Simulation summary

r2SCAN+rVV10 run on BaCa2Ir (Cmcm, no. 63) finished: absorption of a small sphere in water (400 to 700 nm) = 23 μm²/μm³, absorption of a small sphere in water (700 to 1350 nm) = 7.6 μm²/μm³
r²SCAN run on FeH3 (iron trihydride) (Pm-3m, no. 221) finished: absorption of a small sphere in water (400 to 700 nm) = 18 μm²/μm³, absorption of a small sphere in water (700 to 1350 nm) = 7.2 μm²/μm³
r²SCAN run on CaYB12 (P4/mmm, no. 123) finished: absorption of a small sphere in water (400 to 700 nm) = 4.1 μm²/μm³, absorption of a small sphere in water (700 to 1350 nm) = 21 μm²/μm³
r²SCAN run on Sc6Ag5Ga (Cmmm) finished: absorption of a small sphere in water (400 to 700 nm) = 24 μm²/μm³, absorption of a small sphere in water (700 to 1350 nm) = 10 μm²/μm³
r²SCAN run on Ti4ZnC2S (P-6m2, no. 187) finished: absorption of a small sphere in water (400 to 700 nm) = 15 μm²/μm³, absorption of a small sphere in water (700 to 1350 nm) = 6.5 μm²/μm³
r²SCAN run on Ni3Cu (P-6m2, no. 187) finished: absorption of a small sphere in water (400 to 700 nm) = 15 μm²/μm³, absorption of a small sphere in water (700 to 1350 nm) = 3.6 μm²/μm³
r2SCAN+rVV10 run on BiGaSe (P3m1, no. 156) finished: absorption of a small sphere in water (400 to 700 nm) = 16 μm²/μm³, absorption of a small sphere in water (700 to 1350 nm) = 14 μm²/μm³
r2SCAN+rVV10 run on Hg3SeS2 (Cmc21) finished: absorption of a small sphere in water (400 to 700 nm) = 7.1 μm²/μm³, absorption of a small sphere in water (700 to 1350 nm) = 3.0 μm²/μm³
r²SCAN run on Au5Sn2Ge2 (C2/m) finished: absorption of a small sphere in water (400 to 700 nm) = 13 μm²/μm³, absorption of a small sphere in water (700 to 1350 nm) = 3.6 μm²/μm³
r²SCAN run on Fe5Ni4 (I4/mmm, no. 139) finished: absorption of a small sphere in water (400 to 700 nm) = 13 μm²/μm³, absorption of a small sphere in water (700 to 1350 nm) = 4.5 μm²/μm³
r²SCAN run on CaLa2Zn9 (R-3m, no. 166) finished: absorption of a small sphere in water (400 to 700 nm) = 16 μm²/μm³, absorption of a small sphere in water (700 to 1350 nm) = 3.9 μm²/μm³
r²SCAN run on SrNiRhAs2 (I-4m2) finished: absorption of a small sphere in water (400 to 700 nm) = 25 μm²/μm³, absorption of a small sphere in water (700 to 1350 nm) = 9.2 μm²/μm³
r²SCAN run on YAg4Al8 (I4/mmm, no. 139) finished: absorption of a small sphere in water (400 to 700 nm) = 9.0 μm²/μm³, absorption of a small sphere in water (700 to 1350 nm) = 3.5 μm²/μm³
r²SCAN run on Ca2Zn3InGa4 (P-4m2, no. 115) finished: absorption of a small sphere in water (400 to 700 nm) = 11 μm²/μm³, absorption of a small sphere in water (700 to 1350 nm) = 5.3 μm²/μm³
r²SCAN run on Mg2Ir5CuB2 (P4/mbm, no. 127) finished: absorption of a small sphere in water (400 to 700 nm) = 18 μm²/μm³, absorption of a small sphere in water (700 to 1350 nm) = 5.0 μm²/μm³
r²SCAN run on Ta2NbIr (Fm-3m) finished: absorption of a small sphere in water (400 to 700 nm) = 8.6 μm²/μm³, absorption of a small sphere in water (700 to 1350 nm) = 2.2 μm²/μm³